{"compound": "bare Cu(111) surface", "system": "reaction [C4H9S]* + Ru(PhEt)(Et-chd) → [C4H9S]Ru(PhEt)* + Et-chd (Ru(PhEt)(Et-chd) = (1-ethyl-1,4-cyclohexadiene)(ethylbenzene)ruthenium) at a full inhibitor layer of butanethiol (bound by BuSH → C4H9S* + ½ H2; 6.1 per nm²), less one molecule per cell,, 1.48 nm² cell, gas at 10 Pa", "method": "transition-state theory on r²SCAN+rVV10", "remark": "not checked against measurements; from a constrained structure, not a true saddle; its electronic state is in doubt; with estimated vibrations", "Arrhenius activation energy E_a with the adsorbed state as initial state, T = 250 °C [eV]": 3.84, "base-10 logarithm of the Arrhenius A factor for reaction from the adsorbed precursor state in s⁻¹ at 250 °C": 15.9, "log10 of the surface reaction rate constant relative to the adsorbed state, k in s⁻¹, T = 250 °C": -21.1, "log10 of the reaction probability at 250 °C": -34.8}
{"compound": "amorphous SiO2 with 4.1 OH per nm²", "system": "reaction [C4H12NSi]* + CoCp(CO)2 → [C4H12NSi]Co(C5H5)(CO)* + CO (CoCp(CO)2 = dicarbonyl(cyclopentadienyl)cobalt) at a full inhibitor layer of bis(dimethylamino)dimethylsilane (bound by SiMe2(NMe2)2 + H* → SiC4H12N* + C2H7N; 2.1 per nm²), less one molecule per cell,, 1.45 nm² cell, gas at 10 Pa", "method": "transition-state theory on HSE06-D3(BJ)//r²SCAN+rVV10", "remark": "not checked against measurements; its electronic state is in doubt; one patch of a glass that a learned potential made; the reference layer relaxed to a lower form; the slab has a lower form; with estimated vibrations", "Arrhenius activation energy E_a with the adsorbed state as initial state, T = 250 °C [eV]": 1.76, "log10 of the surface reaction rate constant relative to the adsorbed state, k in s⁻¹, T = 250 °C": -4.2, "log10 of the back-reaction rate constant in s⁻¹ at 250 °C": 11.4, "log10 of the reaction probability at 250 °C": -15.8}
{"compound": "amorphous HfO2 with 6.7 OH per nm²", "system": "reaction O-H* + HfCl4 → O-HfCl3* + HCl at a full inhibitor layer of CF3C2H4SH (bound by CF3C2H4SH + OH* → C3H4SF3* + H2O; 3.3 per nm²), less one molecule per cell,, 1.19 nm² cell, gas at 10 Pa", "method": "transition-state theory on optB88-vdW//r²SCAN+rVV10", "remark": "not checked against measurements; one patch of a glass that a learned potential made; with estimated vibrations", "Arrhenius activation energy E_a with the adsorbed state as initial state, T = 250 °C [eV]": 0.78, "log10 of the surface reaction rate constant relative to the adsorbed state, k in s⁻¹, T = 250 °C": 5.6, "log10 of the back-reaction rate constant in s⁻¹ at 250 °C": 11.1, "E_a for desorption of the gaseous product (Arrhenius, 250 °C) [eV]": 0.21, "log10 of the rate coefficient for desorption of the gaseous product in s⁻¹ at 250 °C": 12.2, "log10 of the reaction probability at 250 °C": 0.0}
{"compound": "clean (100) surface of TiN", "system": "reaction MoO2Cl2 → MoO2Cl2* (between the inhibitors) at a full inhibitor layer of isopropanol (bound by iPrOH → C3H7O* + ½ H2; 5.0 per nm²), less one molecule per cell,, 1.78 nm² cell, gas at 10 Pa", "method": "transition-state theory on r²SCAN+rVV10", "remark": "not checked against measurements; a lower path may exist; from a constrained structure, not a true saddle; the top may be a constrained point on the way into the layer; with estimated vibrations", "Arrhenius activation energy E_a with the adsorbed state as initial state, T = 400 °C [eV]": 1.27, "base-10 logarithm of the Arrhenius A factor for reaction from the adsorbed precursor state in s⁻¹ at 400 °C": 14.8, "log10 of the surface reaction rate constant relative to the adsorbed state, k in s⁻¹, T = 400 °C": 5.4, "log10 of the back-reaction rate constant in s⁻¹ at 400 °C": -9.5, "log10 of the reaction probability at 400 °C": -0.1}
{"compound": "bare W(110) surface", "system": "reaction Y(MeCp)3 → C18H20Y* + H* (by C-H scission; Y(MeCp)3 = tris(methylcyclopentadienyl)yttrium) at a full inhibitor layer of (dimethylamino)trimethylsilane (bound by SiMe3(NMe2) → SiC5H14N* + ½ H2; 2.0 per nm²), less one molecule per cell,, 1.48 nm² cell, gas at 10 Pa", "method": "transition-state theory on optB88-vdW//r²SCAN+rVV10", "remark": "not checked against measurements; with estimated vibrations", "Arrhenius activation energy E_a with the adsorbed state as initial state, T = 250 °C [eV]": 1.17, "log10 of the surface reaction rate constant relative to the adsorbed state, k in s⁻¹, T = 250 °C": 1.8, "log10 of the back-reaction rate constant in s⁻¹ at 250 °C": 2.8, "log10 of the reaction probability at 250 °C": 0.0}
{"compound": "bare Ru(0001)", "system": "reaction HfCp2Me2 → C12H15Hf* + H* (by C-H scission; HfCp2Me2 = bis(cyclopentadienyl)dimethylhafnium) at a full inhibitor layer of bis(dimethylamino)dimethylsilane (bound by SiMe2(NMe2)2 → SiC6H17N2* + ½ H2; 1.9 per nm²), 1.57 nm² cell, gas at 10 Pa", "method": "transition-state theory on rev-vdW-DF2//r²SCAN+rVV10", "remark": "not checked against measurements; an unconfirmed saddle; the inhibitors move aside, over an unknown barrier; with estimated vibrations", "Arrhenius activation energy E_a with the adsorbed state as initial state, T = 250 °C [eV]": 1.34, "log10 of the surface reaction rate constant relative to the adsorbed state, k in s⁻¹, T = 250 °C": -2.4, "log10 of the back-reaction rate constant in s⁻¹ at 250 °C": 4.8, "log10 of the reaction probability at 250 °C": -15.7}